{"compound": "additional H atom adsorbed on the Si-terminated (112) surface of tetragonal MoSi2 carrying 7.3 preadsorbed H per nm²", "system": "A = 1.65 nm²", "method": "r²SCAN+rVV10//rev-vdW-DF2", "remark": "the same calculation in rev-vdW-DF2 missed its lab check on clean surfaces", "H2(g)-referenced formation energy [eV]": -0.37}
{"compound": "CCCC on the Sc/Si-terminated ScSi(010) surface (c < a < b setting)", "method": "optB88-vdW//rev-vdW-DF2", "remark": "the same calculation in rev-vdW-DF2 missed its lab check", "formation energy relative to CH4(g) and H2(g) [eV]": 6.47}
{"compound": "Al(CH3)2 adsorbed on Al/Ir-terminated IrAl(110) precovered with 9.8 F per nm²", "system": "1.02 nm² cell", "method": "RPBE//rev-vdW-DF2", "remark": "the same calculation in rev-vdW-DF2 missed its lab check on clean surfaces; the surface itself rearranges; an adsorbed state may be short-lived; the layer has a lower arrangement that the search missed; the search may have missed a lower arrangement of the layer; may include a further rebuilding of the surface", "formation energy relative to Al(s), CH4(g) and H2(g) [eV]": -0.96}
{"compound": "HCO adsorbed on Ru(10-15) precovered with 8.9 CO per nm²", "system": "1.35 nm² cell", "method": "rev-vdW-DF2", "remark": "this method missed its lab check on clean surfaces; the layer rearranges into a higher form than its reference, and a lower one may exist; the search may have missed a lower arrangement of the layer", "formation energy (gas-phase references: CH4, H2O, H2) [eV]": 1.37, "E_ads − E_ads(clean surface), positive if weaker [eV]": 0.74}
{"compound": "interface-near V_Si beneath pseudomorphically strained Ge on Si(001)", "system": "0.7 Å into the Si from interface 1, at a site bonded to 2 Ge + 2 Si, Fermi level at the VBM of Ge, against Si", "method": "HISS", "remark": "one site in one model; a nearby site is lower; a lower state of another sort isn't counted; not checked against measurements", "formation energy (q = 0) [eV]": 4.04, "formation energy (q = -1) [eV]": 3.99, "formation energy (q = -2) [eV]": 4.35}
{"compound": "O vacancy close to the o-HfO2(100)/a-Al2O3 heterointerface", "system": "5.1 Å into the amorphous Al2O3 from interface 2, at a site bonded to 3 Al, Fermi level at the VBM of orthorhombic HfO2, against O2 molecules", "method": "HSE06", "remark": "one site in one model; not checked against measurements", "formation energy (q = +1) [eV]": 3.17, "formation energy (q = 0) [eV]": 6.41}
{"compound": "interstitial H near the HfO2/Ge(001) interface", "system": "0.2 Å into the amorphous HfO2 from interface 1, the upper (001) face of Ge against HfO2, bonded to 1 O at charge +1, bonded to 1 O at charge -1, Fermi level at the VBM of Ge, against H2 molecules", "method": "r²SCAN", "remark": "one site in one model; includes a wider rearrangement of the stack; the H stays a proton, with its electrons on the stack's own atoms; not checked against measurements", "formation energy (q = 0) [eV]": -0.31, "formation energy (q = -1) [eV]": -0.06}
{"compound": "oxygen interstitial near the heterointerface of an amorphous SiO2 film on amorphous InGaZnO4", "system": "within amorphous InGaZnO4, 3.7 Å off interface 1, attached to 1 O in charge state q = +2, to 2 Ga and 1 In in charge state q = -2, electron chemical potential at the VBM of a-InGaZnO4, O2 molecules as reference", "method": "r²SCAN", "remark": "one site in one model; the defect moves or rebonds away from this site; not checked against measurements", "formation energy (q = 0) [eV]": 1.13}
{"compound": "interstitial H near the Al2O3/Si(001) interface", "system": "0.8 Å into the amorphous Al2O3 from interface 2, the lower (001) face of Si against Al2O3, bonded to 1 O at charge +1, bonded to 1 Si at charge -1, Fermi level at the VBM of Si, against H2 molecules", "method": "r²SCAN", "remark": "one site in one model; its depth differs with its charge; not checked against measurements", "formation energy (q = -1) [eV]": 0.18}
{"compound": "N vacancy near the interface of SiO2 deposited on the polar faces of Al0.25Ga0.75N", "system": "0.7 Å into the Al0.25Ga0.75N from interface 2, the N face, (000-1), of Al0.25Ga0.75N against SiO2, at a site bonded to 1 Al + 2 Ga + 1 Si, Fermi level at the VBM of Al0.25Ga0.75N, against N2 molecules", "method": "HSE06", "remark": "one site in one model; the defect moves or rebonds away from this site; includes a wider rearrangement of the stack; its rebonding leaves an atom further out short of a bond; not checked against measurements", "formation energy (q = +2) [eV]": -0.85}
{"compound": "HCO adsorbed on the (111) face of rhodium with an existing adlayer of 1.3 acac/nm²", "system": "1.57 nm² cell, acac: acetylacetonate", "method": "RPBE//rev-vdW-DF2", "remark": "the same calculation in rev-vdW-DF2 missed its lab check on clean surfaces", "formation energy (gas-phase references: CH4, H2O, H2) [eV]": 1.92}
{"compound": "CHC(C)NH2 adsorbed on CoSi2(110) exposing both Co and Si atoms", "method": "optB88-vdW//rev-vdW-DF2", "remark": "the same calculation in rev-vdW-DF2 missed its lab check", "formation energy (gas-phase references: CH4, NH3, H2) [eV]": 3.76}
{"compound": "chlorine substituting for oxygen in amorphous gallium zinc oxide with Ga:Zn = 1:2", "system": "O site with d(O–Ga) = 1.85 Å and d(O–Zn) = 2.01, 2.01, 2.10 Å in the defect-free cell, ε_F at CBM, μ = ½E(Cl2) and ½E(O2)", "method": "r²SCAN", "remark": "a learned potential made the glass; not checked against measurements; one site in one model; may include the glass's own relaxation; the ion has left its site, so it's more like an interstitial near a neutral vacancy", "defect formation energy, q = -1 [eV]": 2.13}
{"compound": "atomic H adsorbed on Ru/Si-terminated CsCl-type RuSi(110) precovered with 6.2 CO per nm²", "system": "0.97 nm² cell", "method": "RPBE//rev-vdW-DF2", "remark": "the same calculation in rev-vdW-DF2 missed its lab check on clean surfaces", "H2(g)-referenced formation energy [eV]": -0.01, "E_ads − E_ads(clean surface), positive if weaker [eV]": 0.09}
{"compound": "atomic O on O-precovered (5.9 nm⁻²) Al/Rh-terminated RhAl(110)", "system": "A = 1.01 nm²", "method": "r²SCAN+rVV10//rev-vdW-DF2", "remark": "the same calculation in rev-vdW-DF2 missed its lab check on clean surfaces", "formation energy relative to H2O(g) and H2(g) [eV]": -0.63, "E_ads − E_ads(clean surface), positive if weaker [eV]": -0.04}
{"compound": "CH2CCHCHCHCHCC* on Al/Cu-terminated θ-CuAl2(101)", "method": "RPBE//rev-vdW-DF2", "remark": "the same calculation in rev-vdW-DF2 missed its lab check", "formation energy relative to CH4(g) and H2(g) [eV]": 12.99}
{"compound": "WCl on Si-terminated tetragonal WSi2(112) with 14.5 preadsorbed O atoms per nm²", "system": "A = 1.24 nm²", "method": "RPBE//rev-vdW-DF2", "remark": "the same calculation in rev-vdW-DF2 missed its lab check on clean surfaces; the surface itself rearranges; the layer rearranges into a higher form than its reference, and a lower one may exist; the layer has a lower arrangement that the search missed; may include a further rebuilding of the surface", "formation energy relative to W(s), HCl(g) and H2(g) [eV]": 0.58, "E_ads − E_ads(clean surface), positive if weaker [eV]": 1.55}
{"compound": "incoming H atom adsorbed on Ir(211) with 3.7 B per nm² already on the surface", "system": "A = 1.09 nm²", "method": "r²SCAN+rVV10//rev-vdW-DF2", "remark": "the same calculation in rev-vdW-DF2 missed its lab check on clean surfaces", "H2(g)-referenced formation energy [eV]": -0.84, "E_ads − E_ads(clean surface), positive if weaker [eV]": 0.07}
{"compound": "Si vacancy (V_Si) near the SiO2/4H-SiC(11-20) interface", "system": "0.7 Å into the 4H-SiC from interface 1, at a site bonded to 3 C + 1 O, Fermi level at the VBM of 4H-SiC, against Si", "method": "r²SCAN", "remark": "one site in one model; not checked against measurements", "formation energy (q = -2) [eV]": 10.46, "formation energy (q = -3) [eV]": 13.13}
{"compound": "arsenic vacancy near the Al2O3/In0.5Ga0.5As(110) interface", "system": "9.1 Å into the In0.5Ga0.5As from interface 2, the lower (110) face of In0.5Ga0.5As against Al2O3, at a site bonded to 2 Ga + 2 In, Fermi level at the VBM of In0.5Ga0.5As, against grey As", "method": "r²SCAN", "remark": "one site in one model; the defect moves or rebonds away from this site; not checked against measurements", "formation energy (q = -3) [eV]": 5.02}
{"compound": "one H atom captured in an O vacancy in a-InGaSnO_x (In:Ga:Sn = 4:1:1)", "system": "site-averaged, Fermi level at the conduction band minimum (n-type limit), ½O2 and ½H2 references", "method": "r²SCAN", "remark": "a learned potential made the glass; not checked against measurements; some of its traps are shallow in r2SCAN, and may ionise in a larger cell; at some sites another trap is over 1 eV lower", "defect formation energy, q = -1 [eV]": 4.95}
{"compound": "substitutional N on an O site near the amorphous Al2O3/amorphous In3GaZn2O8 interface", "system": "2.4 Å into the amorphous In3GaZn2O8 from interface 1, at a site bonded to 2 Ga + 1 Zn, Fermi level at the VBM of amorphous In3GaZn2O8, against N2 molecules and O2 molecules", "method": "r²SCAN", "remark": "one site in one model; not checked against measurements", "formation energy (q = 0) [eV]": 4.51, "formation energy (q = -1) [eV]": 5.74}
{"compound": "Al(N(CH3)2)(acac) adsorbed on Al/Ru-terminated RuAl(110)", "system": "acac: acetylacetonate", "method": "RPBE//rev-vdW-DF2", "remark": "the same calculation in rev-vdW-DF2 missed its lab check", "formation energy referenced to solid Al and gas-phase CH4, H2O, NH3 and H2 [eV]": 5.84}
{"compound": "SiH3SiHSiH3* on Si-terminated TiSi(210) (cell axes b < c < a)", "method": "rev-vdW-DF2", "remark": "this method missed its lab check; an adsorbate has partly split", "formation energy relative to SiH4(g) and H2(g) [eV]": -2.43}